tungsten carbide (Cmcm)
functional: GGA-PBEsol
ΔHf: 0.32 eV atom⁻¹
experimental value: WC (P-6m2): formation enthalpy = -38 kJ/mol (298 K)